First-principles data

rev-vdW-DF2 predicts that MoH2Cp2 adsorbed on Mo/Si-terminated tetragonal MoSi2(110) (remark: this method missed its lab check on binding energies) has a harmonic free energy of adsorption at 10 Pa (200 °C) of -1.55 eV, a harmonic free energy of adsorption at 10 Pa (300 °C) of -1.28 eV and a harmonic free energy of adsorption at 10 Pa (400 °C) of -1.01 eV.
optB88-vdW//rev-vdW-DF2 gives AlH(CH3)I adsorbed on Al/Cu-terminated θ-CuAl2(101) (remark: the same calculation in rev-vdW-DF2 missed its lab check on binding energies) a harmonic free energy of adsorption at 10 Pa (200 °C) of -0.27 eV, a harmonic free energy of adsorption at 10 Pa (300 °C) of 0.00 eV and a harmonic free energy of adsorption at 10 Pa (400 °C) of 0.27 eV.